the first transition state in the aqueous cleavage of the P-O bond of PH(O)(OCH2CH3)-OCH2CH3 by OH⁻ (3 further explicit waters, etchant at 1 mol/L, associative path; at this point: P-O forms) was studied in B3LYP-D4/C-PCM, where its P–O distance to the leaving group equals 1.599 Å, its imaginary-mode frequency ν$_i$ (magnitude) equals 177 cm⁻¹, its incipient P–O bond length equals 2.181 Å and its ∠(incoming group···central atom–leaving group) equals 87 deg.
Within B3LYP-D4/C-PCM, the first transition state in the aqueous cleavage of the P-O bond of PO(OH)2-OSi(OH)3 (a cluster model of phosphosilicate glass) by acid hydrolysis with H3O⁺ (3 further explicit waters, etchant at 1 mol/L, associative path; at this point: P-O forms and H transfer) is found to have a P–O distance to the leaving group of 1.570 Å, an imaginary-mode frequency ν$_i$ (magnitude) of 316 cm⁻¹, an incipient P–O bond length of 1.865 Å and a ∠(incoming group···central atom–leaving group) of 87 deg.
Within ωB97X-D3(BJ), gaseous P(OEt)⁻ (doublet, anion of: ethoxophosphorus) is found to have a P–O interatomic distance of 1.716 Å.
the second intermediate in the aqueous cleavage of the P-O bond of PO(OH)2-OPO(OH)2 (a cluster model of phosphosilicate glass) by HF2⁻ (3 further explicit waters, etchant at 1 mol/L, associative path; at this point: adduct) was studied in B3LYP-D4/C-PCM, where its P–O distance to the leaving group equals 1.776 Å, its P–F bond distance (new bond) equals 1.655 Å and its angle of the new bond relative to the bond to the leaving group equals 178 deg.
Within ωB97X-D3(BJ), gaseous P(OEt)3⁺ (doublet, cation of: triethoxyphosphine) is found to have a P–O distance (center to ligand) of 1.550 Å and an O–P–O valence angle of 109 deg.
Within B3LYP-D4/C-PCM, the second transition state in the aqueous cleavage of the P-O bond of PO(OH)2-OPO(OH)2 (a cluster model of phosphosilicate glass) by HF with H3O⁺ (3 further explicit waters, etchant at 1 mol/L, its parts already together, associative path; at this point: H transfer) is found to have a P–O distance to the leaving group of 1.778 Å and an imaginary-mode frequency ν$_i$ (magnitude) of 561 cm⁻¹.
gaseous P(OEt) (name: ethoxophosphorus) was studied in ωB97X-D3(BJ), where its P–O interatomic distance equals 1.621 Å.
Within B3LYP-D4/C-PCM, the intermediate in the aqueous cleavage of the P-O bond of PO(OH)2-OSi(OH)3 (a cluster model of phosphosilicate glass) by water (helped by H3PO4) (3 further explicit waters, etchant at 1 mol/L, associative path; at this point: adduct) is found to have a P–O distance to the leaving group of 1.751 Å.
Within ωB97X-D3(BJ), gaseous P(OMe)3⁺ (doublet, cation of: trimethoxyphosphine) is found to have a P–O distance (center to ligand) of 1.549 Å and an O–P–O valence angle of 109 deg.
Within ωB97X-D3(BJ), gaseous PO (name: phosphorus monoxide) is found to have a P–O interatomic distance of 1.473 Å.
Within ωB97X-D3(BJ), gaseous PO2Cl⁻ (doublet, anion of: chlorodioxophosphorus) is found to have a P–O distance (center to ligand) of 1.490 Å, a P–Cl interatomic distance of 2.205 Å, a θ_Cl-P-O of 106 deg and an O–P–O valence angle of 125 deg.
gaseous POF⁺ (doublet, cation of: fluorooxophosphorus) was studied in ωB97X-D3(BJ), where its P–O interatomic distance equals 1.454 Å, its P–F interatomic distance equals 1.508 Å and its θ_F-P-O equals 123 deg.
Within B3LYP-D4/C-PCM, the second intermediate in the aqueous cleavage of the P-O bond of PH(O)(OCH2CH3)-OCH2CH3 by acid hydrolysis with H3O⁺ (3 further explicit waters, etchant at 1 mol/L, associative path; at this point: adduct) is found to have a P–O distance to the leaving group of 1.784 Å.
Within B3LYP-D4/C-PCM, the second transition state in the aqueous cleavage of the P-O bond of PO(OH)2-OSi(OH)3 (a cluster model of phosphosilicate glass) by acid hydrolysis with H3O⁺ (3 further explicit waters, etchant at 1 mol/L, associative path; at this point: P-O breaks and 2 H transfers) is found to have a P–O distance to the leaving group of 2.014 Å and an imaginary-mode frequency ν$_i$ (magnitude) of 314 cm⁻¹.
the intermediate in the aqueous cleavage of the P-O bond of [PH(O)2-OPH(O)2]²⁻ by water (3 further explicit waters, in pure water, associative path; at this point: adduct) was studied in B3LYP-D4/C-PCM (remark: continuum solvation is poor at so high a charge), where its P–O distance to the leaving group equals 1.838 Å.
gaseous PO2I (name: iododioxophosphorus) was studied in ωB97X-D3(BJ), where its P–O distance (center to ligand) equals 1.451 Å, its P–I interatomic distance equals 2.344 Å, its θ_I-P-O equals 113 deg and its O–P–O valence angle equals 134 deg.